DFT results

According to r2SCAN+rVV10//rev-vdW-DF2, the reaction CH3CCH2* → CH2CCH2* + H* on Cu(111) (remark: not checked against measurements) has a reaction energy with each species adsorbed separately of 0.34 eV.
At the transition-state theory on HSE06-D3(BJ)//r2SCAN+rVV10 level, the reaction SiCl2(g) + Cl* → SiCl3* (insertion in a surface bond) at a surface Si atom on Si(001)-2x1:Cl containing one C atom in the subsurface position right below the reaction site (surface cell area 2.36 nm²) (remark: not checked against measurements) shows a log10(rate/s⁻¹) per free site from the gas at 1 Torr, 400 °C of 1.4, a log10(rate/s⁻¹) per free site from the gas at 1 Torr, 600 °C of 1.4, a log10(rate/s⁻¹) per free site from the gas at 1 Torr, 800 °C of 1.4, a log10(rate/s⁻¹) per free site from the gas at 1 Torr, 1000 °C of 1.5, a log10[k(400 °C)/s⁻¹], starting from the adsorbed state of 9.5 and a log10[k(600 °C)/s⁻¹], starting from the adsorbed state of 9.9.
At the r2SCAN-D4//ωB97X-D3(BJ) level, the process HfF2(g) + e⁻ → HfF(g) + F⁺(g) + 2e⁻ (remark: not checked against measurements; the spin-orbit correction may lower a closed shell slightly too much) shows a 0 K thermochemical threshold energy of 24.38 eV.
At the PBE0-D3(BJ)//ωB97X-D3(BJ) level, the process WHCl5(g) + e⁻ → WCl5(g) + H⁺(g) + 2e⁻ (remark: not checked against measurements) shows a 0 K thermochemical threshold energy of 14.94 eV.